DFT results

According to DFT (r2SCAN), Mg diffusion in bulk Cu (remark: this method missed its lab check) has a relative energy of substitutional Mg, referenced to the most stable Mg state there of 0.00 eV and a relative energy of the substitutional Mg–vacancy pair on Cu sites, referenced to the most stable Mg state there of 1.02 eV.
At the DFT (PBEsol) level, Mg diffusion along the coincidence interface of Cu(111) with C-terminated 3C-SiC(-1-1-1) (surface cell ratio 13:9, misorientation 13.9°, ε1 = -1.4% and ε2 = -1.4% in SiC) (remark: the same calculation in r2SCAN missed its lab check; an idealized interface) shows a relative energy of substitutional Mg, referenced to the most stable Mg state there of 0.00 eV and a relative energy of the substitutional Mg–vacancy pair on Cu sites, referenced to the most stable Mg state there of 0.45 eV.